Formula  Case  Functional  Remark  Energy above the polar Pca2_1 film [meV per formula unit]
HfO2:Gd (6.25 cat%) in the monoclinic P21/c phase with compensating V_O on 1.56% of sites  coherent with the (111) plane of the polar phase at +1% biaxial strain, in its own most stable orientation, one SQS supercell (Hf30Gd2O63)  r2SCAN+rVV10  not checked against measurements; the monoclinic phase is strongly distorted  52.1